r2SCAN meta-GGA gives an O vacancy plus N close to the interface between SiO2 and the (1-100) face of GaN (0.7 Å deep in a-SiO2, measured from interface 1) (remark: one site in one model; includes a wider rearrangement of the stack; not checked against measurements) a passivation reaction energy Er (products minus reactants) using N2 molecules as the reference, with the Fermi level halfway between the GaN band edges of 0.20 eV and a ΔE_pass for NH3 → 3/2 H2 passivation (exothermic < 0), EF at midgap of GaN of 1.19 eV.

HISS predicts that an O vacancy with added N near the interface of amorphous Al2O3 on amorphous InGaZn4O7 (2.2 Å into the amorphous InGaZn4O7 from interface 1) (remark: one site in one model; a lower structure may be missing; the defect moves or rebonds away from this site; includes a wider rearrangement of the stack; not checked against measurements) has a passivation energy with respect to molecular N2 for EF at midgap of amorphous InGaZn4O7 (exothermic < 0) of 1.31 eV and an E_reaction (passivation by NH3, −3/2 H2) at EF = E_midgap of a-InGaZn4O7, negative for exothermic of 2.54 eV.